* chromium dioxide (CrO2), (001) surface slab, about 7 Å thick, with S for the outermost O: DFT (PBEsol) WF 5.35 eV
* GaAl5NP2As3 (Cm, monoclinic): GFN1-xTB (tight binding) mixing energy relative to Ga6NP2As3 and Al6NP2As3 in the Cm structure -9.665 meV/atom
* In2NP (P3m1, trigonal), (11-20) facet, 5.7 Å film: DFT (PBEsol) average nearest-neighbor distance 2.211 Å, slab thickness between the outermost nuclei 4.669 Å, minimum nearest-neighbour distance 2.067 Å
* Mo2N (R-3m), (10-11) surface, 7.4 Å film: WC WF 3.72 eV; vs expt.: Mo2N (phase not stated): work function 5.33 eV
* InAl2P2As (P3m1), (11-20) surface, 4.0 Å film: DFT (LDA) (remark: doubtful: it includes the strain energy of another functional's geometry) surface energy per unit area 0.75 J m-2
* AuIn2Sb3 (Imm2, orthorhombic), (010) facet, 20.9 Å film: PET-OMAD-S (machine-learned potential) surface energy per unit area 0.35 J m-2
* ordered Hf0.25Zr0.5Ti0.25O2 (Pm, monoclinic), neutral O vacancy defect (site 4 of 8), 24-atom cell: PBE+rVV10L calculated maximum gap around the Fermi energy 1.856 eV, calculated energy gap between occupied and unoccupied states 0.440 eV
* Ga2InAu2 (P63/mmc, hexagonal): DFT (LDA) near-Fermi-level density of states (DOS, window half-width ≈ 0.2 eV) 0.371 states/eV per atom
* RhCo3Ni (Imm2): DFT (PBE) near-Fermi-level density of states (DOS, window half-width ≈ 0.4 eV) 1.206 states/eV per atom, degree of spin polarisation around EF -42.04 %, largest single-site spin moment (m_max) 1.745 μ_B
* MoNbS4 (C2/m, monoclinic): PBE+D3(BJ) a-axis lattice constant 24.36 Å, b 3.232 Å, unit cell dimension c 5.600 Å, ρ 4.904 g/cc, average nearest-neighbor distance 2.416 Å, conventional unit cell angle β 103.1 degrees
* CoAl3 (Pm-3m, cubic): DFT (PBEsol) near-Fermi-level density of states (DOS, window half-width ≈ 0.4 eV) 0.400 states/eV per atom, G_VRH 67.79 GPa, aggregate Young's modulus Y (VRH) 174.2 GPa, ω_max(Γ) of the simulation cell 408.6 cm⁻¹, unscreened plasma energy averaged over polarisation directions 5.491 eV, directionally averaged resistivity–mean free path product 11.32 10⁻¹⁶ Ω m²
* ordered Hf0.5Ti0.5N (Pmmn, orthorhombic), (001) facet, 15.8 Å film: DFT (LDA) WF 3.23 eV
* Ga2AlSc3N6 (C2/m, monoclinic): DFT (PBEsol) mean interatomic distance between aluminum and its 6 nearest neighbouring atoms 2.132 Å, mean interatomic distance between gallium and its 6 nearest neighbouring atoms 2.196 Å
* ordered Hf0.5Zr0.5Nb2CN2 (C2/m, monoclinic): DFT (r2SCAN) volume per atom 11.4 Å³ per atom
* Li4C2S5O (P1): DFT (PBEsol) (remark: doubtful: the cell and its end members may not have kept one structure) mixing energy relative to Li2CO3 and Li2CS3 in the C2/c structure 16.14 meV/atom
* ordered AlSe0.5S0.5, Br at the Se position in a sheet, 1 in 9: PBE+D3(BJ) (remark: doubtful) WF 3.97 eV
* CaGe2Sn3O6 (Cm, monoclinic): DFT (PBE) volume per atom 18.3 Å³ per atom
* zinc-blende InSb (F-43m), (110) surface, 4.7 Å film: revPBE ionisation energy 4.72 eV; vs expt.: ionisation energy 4.77 eV (single crystal, (110) face, 300 K, p-type, 5e14 cm-3, photoelectric emission)
* LuSi2NbO8 (I-4m2, tetragonal), Ga at the Si position (site 1 of 2), 1 in 6: DFT (PBE) (remark: doubtful: it includes the strain energy of another functional's geometry) energy of substitution 5.82 eV
* Si5C (I-4m2, tetragonal), neutral Si vacancy defect (site 2 of 3), 54-atom cell: DFT (PBEsol) near-Fermi-level density of states (DOS, window half-width ≈ 0.4 eV) 0.124 states/eV per atom
* AlScSb2 (R3m, rhombohedral): HSEsol calculated maximum gap around the Fermi energy 1.530 eV, calculated energy gap between occupied and unoccupied states 1.530 eV
* ordered In0.75Al0.25P (P3m1, trigonal), (11-20) facet, 6.1 Å film: PBEsol+D3 (remark: doubtful: it includes the strain energy of another functional's geometry) surface energy per unit area 0.88 J m-2
* ordered In0.5Al1.5O3 (R3, rhombohedral): DFT (PBE) mean clamped-ion dielectric constant 3.701
* Sn4Pt (Ccce, orthorhombic), (001) facet, 12.8 Å film: DFT (PBE) near-Fermi-level density of states (DOS, window half-width ≈ 0.2 eV) 0.466 states/eV per atom